TaGeSb (space group No. 129), (100)-oriented surface, 7.4 Å thick film / HSE06 / density of states within about 0.2 eV of the Fermi level 0.616 states/eV per atom
Hf3Ta2NbC6 (space group P-1), neutral O interstitial, 24-atom cell, from the pure elements / PBEsol / formation energy 1.84 eV